Simulation summary

Rb₃Mo₂Br₉ (P6₃/mmc)
functional: r²SCAN+U+rVV10
F_vib(50 K): 17 meV atom⁻¹
F_vib(100 K): 8 meV atom⁻¹
F_vib(200 K): -24 meV atom⁻¹
F_vib(298 K): -69 meV atom⁻¹
F_vib(600 K): -248 meV atom⁻¹
F_vib(1000 K): -546 meV atom⁻¹

BaGdCuSe₃ (Cmcm)
functional: r²SCAN+rVV10
F_vib(50 K): 21 meV atom⁻¹
F_vib(100 K): 16 meV atom⁻¹
F_vib(200 K): -10 meV atom⁻¹
F_vib(298 K): -47 meV atom⁻¹
F_vib(600 K): -205 meV atom⁻¹
F_vib(1000 K): -475 meV atom⁻¹

Ga₂GeS (I4̄2d)
functional: r²SCAN
F_vib(50 K): 35 meV atom⁻¹
F_vib(100 K): 31 meV atom⁻¹
F_vib(200 K): 13 meV atom⁻¹
F_vib(298 K): -15 meV atom⁻¹
F_vib(600 K): -143 meV atom⁻¹
F_vib(1000 K): -373 meV atom⁻¹

TlHPO₃ (P2₁/c)
functional: r²SCAN
F_vib(50 K): 109 meV atom⁻¹
F_vib(100 K): 105 meV atom⁻¹
F_vib(200 K): 89 meV atom⁻¹
F_vib(298 K): 68 meV atom⁻¹
F_vib(600 K): -29 meV atom⁻¹
F_vib(1000 K): -206 meV atom⁻¹

Nb₂Se (C2/m)
functional: r²SCAN
F_vib(50 K): 32 meV atom⁻¹
F_vib(100 K): 29 meV atom⁻¹
F_vib(200 K): 12 meV atom⁻¹
F_vib(298 K): -16 meV atom⁻¹
F_vib(600 K): -145 meV atom⁻¹
F_vib(1000 K): -374 meV atom⁻¹

Pt₂Te₃ (R3̄m)
functional: r²SCAN+rVV10
F_vib(50 K): 23 meV atom⁻¹
F_vib(100 K): 17 meV atom⁻¹
F_vib(200 K): -7 meV atom⁻¹
F_vib(298 K): -43 meV atom⁻¹
F_vib(600 K): -197 meV atom⁻¹
F_vib(1000 K): -462 meV atom⁻¹

Li(O2)4 (R-3m)
functional: r²SCAN
F_vib(50 K): 66 meV atom⁻¹
F_vib(100 K): 63 meV atom⁻¹
F_vib(200 K): 47 meV atom⁻¹
F_vib(298 K): 22 meV atom⁻¹
F_vib(600 K): -91 meV atom⁻¹
F_vib(1000 K): -296 meV atom⁻¹

Na₂BaAl₄Si₄O₁₆ (Iba2)
functional: r²SCAN
F_vib(50 K): 89 meV atom⁻¹
F_vib(100 K): 88 meV atom⁻¹
F_vib(200 K): 80 meV atom⁻¹
F_vib(298 K): 66 meV atom⁻¹
F_vib(600 K): -8 meV atom⁻¹
F_vib(1000 K): -157 meV atom⁻¹

C₇H₃N₂NaO₆ (P3₁21)
functional: r²SCAN+rVV10
F_vib(50 K): 157 meV atom⁻¹
F_vib(100 K): 155 meV atom⁻¹
F_vib(200 K): 148 meV atom⁻¹
F_vib(298 K): 136 meV atom⁻¹
F_vib(600 K): 75 meV atom⁻¹
F_vib(1000 K): -47 meV atom⁻¹

SrBi₂O₃(TeO₃) (R3)
functional: r²SCAN
F_vib(50 K): 47 meV atom⁻¹
F_vib(100 K): 43 meV atom⁻¹
F_vib(200 K): 27 meV atom⁻¹
F_vib(298 K): 1 meV atom⁻¹
F_vib(600 K): -118 meV atom⁻¹
F_vib(1000 K): -332 meV atom⁻¹

Fe5B2P (I4/mcm)
functional: r²SCAN
F_vib(50 K): 59 meV atom⁻¹
F_vib(100 K): 58 meV atom⁻¹
F_vib(200 K): 49 meV atom⁻¹
F_vib(298 K): 32 meV atom⁻¹
F_vib(600 K): -57 meV atom⁻¹
F_vib(1000 K): -232 meV atom⁻¹

DyMoO₄F (P2₁/c)
functional: r²SCAN
F_vib(50 K): 67 meV atom⁻¹
F_vib(100 K): 65 meV atom⁻¹
F_vib(200 K): 53 meV atom⁻¹
F_vib(298 K): 35 meV atom⁻¹
F_vib(600 K): -59 meV atom⁻¹
F_vib(1000 K): -238 meV atom⁻¹

MgSnN2 (I-42d)
functional: r²SCAN
F_vib(50 K): 73 meV atom⁻¹
F_vib(100 K): 72 meV atom⁻¹
F_vib(200 K): 64 meV atom⁻¹
F_vib(298 K): 50 meV atom⁻¹
F_vib(600 K): -29 meV atom⁻¹
F_vib(1000 K): -187 meV atom⁻¹

K₂HI (Pnma)
functional: r²SCAN+rVV10
F_vib(50 K): 39 meV atom⁻¹
F_vib(100 K): 33 meV atom⁻¹
F_vib(200 K): 7 meV atom⁻¹
F_vib(298 K): -28 meV atom⁻¹
F_vib(600 K): -175 meV atom⁻¹
F_vib(1000 K): -428 meV atom⁻¹

ZnBeSe2 (Cm)
functional: r²SCAN
F_vib(50 K): 43 meV atom⁻¹
F_vib(100 K): 40 meV atom⁻¹
F_vib(200 K): 24 meV atom⁻¹
F_vib(298 K): -1 meV atom⁻¹
F_vib(600 K): -119 meV atom⁻¹
F_vib(1000 K): -334 meV atom⁻¹

Ti₅CuSb₂ (I4/mcm)
functional: r²SCAN
F_vib(50 K): 33 meV atom⁻¹
F_vib(100 K): 30 meV atom⁻¹
F_vib(200 K): 13 meV atom⁻¹
F_vib(298 K): -14 meV atom⁻¹
F_vib(600 K): -141 meV atom⁻¹
F_vib(1000 K): -369 meV atom⁻¹

Ho₃ScO₆ (R3̄)
functional: r²SCAN
F_vib(50 K): 60 meV atom⁻¹
F_vib(100 K): 59 meV atom⁻¹
F_vib(200 K): 49 meV atom⁻¹
F_vib(298 K): 32 meV atom⁻¹
F_vib(600 K): -58 meV atom⁻¹
F_vib(1000 K): -235 meV atom⁻¹

Eu(SCN)₂ (C2/c)
functional: r²SCAN
F_vib(50 K): 83 meV atom⁻¹
F_vib(100 K): 79 meV atom⁻¹
F_vib(200 K): 64 meV atom⁻¹
F_vib(298 K): 41 meV atom⁻¹
F_vib(600 K): -66 meV atom⁻¹
F_vib(1000 K): -260 meV atom⁻¹

Sn₅O₂(PO₄)₂ (P1̄)
functional: r²SCAN
F_vib(50 K): 71 meV atom⁻¹
F_vib(100 K): 67 meV atom⁻¹
F_vib(200 K): 54 meV atom⁻¹
F_vib(298 K): 32 meV atom⁻¹
F_vib(600 K): -67 meV atom⁻¹
F_vib(1000 K): -254 meV atom⁻¹

C2H4N8O2Zn (C2/c)
functional: r²SCAN+rVV10
F_vib(50 K): 168 meV atom⁻¹
F_vib(100 K): 167 meV atom⁻¹
F_vib(200 K): 161 meV atom⁻¹
F_vib(298 K): 150 meV atom⁻¹
F_vib(600 K): 93 meV atom⁻¹
F_vib(1000 K): -25 meV atom⁻¹

Sc₂InSe₄ (Cmcm)
functional: r²SCAN
F_vib(50 K): 25 meV atom⁻¹
F_vib(100 K): 19 meV atom⁻¹
F_vib(200 K): -5 meV atom⁻¹
F_vib(298 K): -41 meV atom⁻¹
F_vib(600 K): -193 meV atom⁻¹
F_vib(1000 K): -455 meV atom⁻¹

Li2MoO3(TeO3) (P21/c)
functional: r²SCAN
F_vib(50 K): 70 meV atom⁻¹
F_vib(100 K): 69 meV atom⁻¹
F_vib(200 K): 60 meV atom⁻¹
F_vib(298 K): 43 meV atom⁻¹
F_vib(600 K): -42 meV atom⁻¹
F_vib(1000 K): -209 meV atom⁻¹

CrSiTe₃ (R3̄)
functional: r²SCAN+rVV10
F_vib(50 K): 31 meV atom⁻¹
F_vib(100 K): 26 meV atom⁻¹
F_vib(200 K): 4 meV atom⁻¹
F_vib(298 K): -28 meV atom⁻¹
F_vib(600 K): -170 meV atom⁻¹
F_vib(1000 K): -416 meV atom⁻¹

MgMn₅O₈ (I4̄m2)
functional: r²SCAN+U
F_vib(50 K): 69 meV atom⁻¹
F_vib(100 K): 68 meV atom⁻¹
F_vib(200 K): 60 meV atom⁻¹
F_vib(298 K): 46 meV atom⁻¹
F_vib(600 K): -33 meV atom⁻¹
F_vib(1000 K): -194 meV atom⁻¹